Calculated properties

[r²SCAN] monoclinic Mo₅Ge₃ (C2/c), Pb_Mo (6-fold site), sublattice concentration 1/20: electronic DOS in a window of about ±0.4 eV centered on the Fermi energy = 0.668 states/eV per atom
[optB88-vdW] tetragonal CaIrAl₄Si₂ (P4/mmm), Ir_Al⁰, cell size N_atoms = 32: electronic DOS in a window of about ±0.4 eV centered on the Fermi energy = 0.270 states/eV per atom